Q: What does collision-limit rate theory on CCSD(T)//ωB97X-D3(BJ) give for the abstraction reaction TiCl4 + GeH3 → TiCl3 + GeH3Cl in the gas phase (remark: not checked against measurements; no saddle was found, and the real rate may be far lower)?
A: The log10 of the upper-bound bimolecular rate constant in cm³/(molecule·s) at 100 °C (high-pressure limit) is -9.5, the log10 of the upper-bound bimolecular rate constant in cm³/(molecule·s) at 200 °C (high-pressure limit) is -9.5, the log10 of the upper-bound bimolecular rate constant in cm³/(molecule·s) at 300 °C (high-pressure limit) is -9.4 and the log10 of the upper-bound bimolecular rate constant in cm³/(molecule·s) at 400 °C (high-pressure limit) is -9.4.

Task: estimate the collision-limit rate theory on PBE0-D3(BJ)//ωB97X-D3(BJ) result for the reaction of ScH2Cl with H2 to form ScH3 and HCl in the gas phase (remark: the same calculation in ωB97M-V missed its lab check on rates; no saddle was found, and the real rate may be far lower).
Answer: log10 of the upper-bound bimolecular rate constant in cm³/(molecule·s) at 100 °C (high-pressure limit) -39.5, log10 of the upper-bound bimolecular rate constant in cm³/(molecule·s) at 200 °C (high-pressure limit) -33.0, log10 of the upper-bound bimolecular rate constant in cm³/(molecule·s) at 300 °C (high-pressure limit) -28.8 and log10 of the upper-bound bimolecular rate constant in cm³/(molecule·s) at 400 °C (high-pressure limit) -25.8

Q: What does collision-limit rate theory on PW6B95-D3(BJ)//ωB97X-D3(BJ) give for the gas-phase protolysis Cu(hfac)(vtms) + CH3OH → Cu(CH3O)(vtms) + Hhfac (Hhfac: hexafluoroacetylacetone (enol), hfac: hexafluoroacetylacetonate, vtms: vinyltrimethylsilane, SiC5H12) (remark: the same calculation in ωB97M-V missed its lab check on rates; no saddle was found, and the real rate may be far lower)?
A: The log10 of the upper-bound bimolecular rate constant in cm³/(molecule·s) at 100 °C (high-pressure limit) is -27.5, the log10 of the upper-bound bimolecular rate constant in cm³/(molecule·s) at 200 °C (high-pressure limit) is -23.3, the log10 of the upper-bound bimolecular rate constant in cm³/(molecule·s) at 300 °C (high-pressure limit) is -20.6 and the log10 of the upper-bound bimolecular rate constant in cm³/(molecule·s) at 400 °C (high-pressure limit) is -18.7.

Task: estimate the collision-limit rate theory on CCSD(T)//ωB97X-D3(BJ) result for the reaction of ScCl3 with CH3OH to form Sc(CH3O)Cl2 and HCl in the gas phase (remark: the same calculation in ωB97M-V missed its lab check on rates; no saddle was found, and the real rate may be far lower; the pair may be trapped as a complex).
Answer: log10 of the upper-bound bimolecular rate constant in cm³/(molecule·s) at 100 °C (high-pressure limit) -10.7, log10 of the upper-bound bimolecular rate constant in cm³/(molecule·s) at 200 °C (high-pressure limit) -10.4, log10 of the upper-bound bimolecular rate constant in cm³/(molecule·s) at 300 °C (high-pressure limit) -10.3 and log10 of the upper-bound bimolecular rate constant in cm³/(molecule·s) at 400 °C (high-pressure limit) -10.2

Q: What does collision-limit rate theory on CCSD(T)//ωB97X-D3(BJ) give for the reaction of Sc(CH3O)Br2 with CH3OH to form Sc(CH3O)2Br and HBr in the gas phase (remark: the same calculation in ωB97M-V missed its lab check on rates; no saddle was found, and the real rate may be far lower; the pair may be trapped as a complex)?
A: The log10 of the upper-bound bimolecular rate constant in cm³/(molecule·s) at 100 °C (high-pressure limit) is -14.0, the log10 of the upper-bound bimolecular rate constant in cm³/(molecule·s) at 200 °C (high-pressure limit) is -13.1, the log10 of the upper-bound bimolecular rate constant in cm³/(molecule·s) at 300 °C (high-pressure limit) is -12.6 and the log10 of the upper-bound bimolecular rate constant in cm³/(molecule·s) at 400 °C (high-pressure limit) is -12.2.

Q: What does collision-limit rate theory on PW6B95-D3(BJ)//ωB97X-D3(BJ) give for the protonolysis reaction IrCl(CO)3 + CH3CH(CH3)OH → Ir(CH3CH(CH3)O)(CO)3 + HCl in the gas phase (remark: the same calculation in ωB97M-V missed its lab check on rates; no saddle was found, and the real rate may be far lower)?
A: The log10 of the upper-bound bimolecular rate constant in cm³/(molecule·s) at 100 °C (high-pressure limit) is -23.2, the log10 of the upper-bound bimolecular rate constant in cm³/(molecule·s) at 200 °C (high-pressure limit) is -20.6, the log10 of the upper-bound bimolecular rate constant in cm³/(molecule·s) at 300 °C (high-pressure limit) is -19.0 and the log10 of the upper-bound bimolecular rate constant in cm³/(molecule·s) at 400 °C (high-pressure limit) is -17.8.

Q: What does collision theory for hard spheres 5 Å across give for the abstraction reaction RuCl2(CO)3 + SiCl3 → RuCl(CO)3 + SiCl4 in the gas phase (remark: not checked against measurements; no saddle was found, and the real rate may be far lower; one step's saddle wasn't found in DFT)?
A: The log10 of the upper-bound bimolecular rate constant in cm³/(molecule·s) at 100 °C (high-pressure limit) is -9.6, the log10 of the upper-bound bimolecular rate constant in cm³/(molecule·s) at 200 °C (high-pressure limit) is -9.6, the log10 of the upper-bound bimolecular rate constant in cm³/(molecule·s) at 300 °C (high-pressure limit) is -9.5 and the log10 of the upper-bound bimolecular rate constant in cm³/(molecule·s) at 400 °C (high-pressure limit) is -9.5.

Q: What does collision-limit rate theory on ωB97M-V//ωB97X-D3(BJ) give for the gas-phase protolysis In(NH2)F2 + NH3 → In(NH2)2F + HF (remark: this method missed its lab check on rates; no saddle was found, and the real rate may be far lower; the pair may be trapped as a complex)?
A: The log10 of the upper-bound bimolecular rate constant in cm³/(molecule·s) at 100 °C (high-pressure limit) is -15.4, the log10 of the upper-bound bimolecular rate constant in cm³/(molecule·s) at 200 °C (high-pressure limit) is -14.1, the log10 of the upper-bound bimolecular rate constant in cm³/(molecule·s) at 300 °C (high-pressure limit) is -13.2 and the log10 of the upper-bound bimolecular rate constant in cm³/(molecule·s) at 400 °C (high-pressure limit) is -12.6.